| formula | space group | theory | volume [Å³ per atom] |
|---|---|---|---|
| CoGaGe | Pnma | DFT-r2SCAN | 14.4 |
| Mg2Pd2Ga | Immm | DFT-r2SCAN | 17.3 |